{"formula": "monoclinic Ba2CaMgZn2Se6", "sg": "C2/m", "xc": "PET-OMat-S (machine-learned potential)", "remark": "doubtful: the cell and its end members may not have kept one structure", "alloy formation enthalpy from the Cmcm parent compounds BaCaZnSe3 and BaMgZnSe3 [meV atom⁻¹]": -0.286}